Formula; Symmetry; Theory; Result
Ti10O13; C2/m, no. 12; r2SCAN+U; bulk modulus B 164 GPa
orthorhombic perovskite lanthanum yttrium oxide; -; PBEsol, at the ground state's structure; Ce(III) 5d level depth below E_C (est.) 0.55 eV